We ran HSE06 hybrid DFT on Li2PbZnO4 (P2/m) and found that its theoretical band-gap energy is 2.60 eV.
We ran r2SCAN meta-GGA on AlIr2YCa (Imm2, orthorhombic) and found that its shortest Ir–Al bond length is 2.52 angstrom, its shortest Y–Ir bond length is 2.96 angstrom and its shortest Ca–Ir bond length is 2.99 angstrom.
When AlYTe2 (Pm, monoclinic) is calculated with HSE06 hybrid DFT, the theoretical band-gap energy is 0.29 eV.
When NbOBr2Cl (C2, monoclinic) is calculated with r2SCAN+rVV10 shifted to the HSE06 gap, the long-wavelength refractive index is 2.20, the high-frequency dielectric constant ε∞ is 4.85, the n(589 nm) is 2.34, the long-wavelength birefringence is 0.225, the birefringence at 589 nm is 0.312 and the Abbe number (νd) is 10.